First-principles data

Compound & Symmetry & System & Method & Remark & Formation energy for E$_{F}$ in the middle of the band gap [eV] & Favoured charge state with the Fermi energy at the middle of the band gap [e] & Defect formation energy ΔH$_{D}$,q (q = +1, E$_{F}$ = E$_{V}$) [eV] & Defect formation energy ΔH$_{D}$,q (q = 0, E$_{F}$ = E$_{V}$) [eV] & Defect formation energy ΔH$_{D}$,q (q = -1, E$_{F}$ = E$_{V}$) [eV] \\
\hline
YAl3N4 & Cm & Sr on Al's site, an ordered alloy, on the 2a site with 4 N neighbours at a mean 1.96 Å, with the pure elements as reservoirs & HSE06 & a lower state may be missing; not checked against measurements & 2.17 & -1 & 3.49 & 3.55 & 4.04 \\